- pristine C54 TiSi2(001), N atom (in C8H21N2Si; bonded to H, C and Si, and to Ti of the surface; one of 2 alike) of reacted SiH2(NHtBu)2 (split into C8H21N2Si (on Si and Ti) and H (on Si)), 0.64 nm⁻² coverage: r2SCAN ΔSCF on r2SCAN+rVV10 geometries (remark: its lab check passed, but had no case like this; the thin slab distorts; the surface is metastable, as it has a lower form; other products may be lower) BE(N 1s) relative to the Fermi edge with single-line experimental calibration 399.13 eV
- bare TiN(100), surface N atom (bonded to 5 Ti; level with the surface's top heavy atom; one of 13 alike): r2SCAN ΔSCF on r2SCAN+rVV10 geometries (remark: its lab check passed, but had no case like this) BE(N 1s) relative to the Fermi edge with single-line experimental calibration 396.83 eV, N 1s relative binding energy (substrate line set to zero) -0.39 eV, initial-state N 1s chemical shift referenced to the substrate signal -0.26 eV, final-state component of the N 1s CLS (referenced to the substrate line) -0.13 eV
- bare NiAl (110) substrate, N atom (bonded to 2 C and Si, and to Al of the surface; one of 2 alike) of intact adsorbed SiH(NMe2)3, 1.08 nm⁻² coverage: r2SCAN ΔSCF on r2SCAN+rVV10 geometries (remark: its lab check passed, but had no case like this; at best metastable, as a reacted form is lower; the hole is probably overscreened in this small cell) BE(N 1s) relative to the Fermi edge with single-line experimental calibration 399.90 eV
- bare MgO (100) substrate, N atom (bonded to 2 C and Si) of intact adsorbed SiH3(NiPr2), 0.71 nm⁻² coverage: r2SCAN ΔSCF on r2SCAN+rVV10 geometries (remark: its lab check passed, but had no case like this) N 1s core-electron binding energy (CEBE) from the adsorbate-free substrate's vacuum level on a scale anchored to one measured line 402.31 eV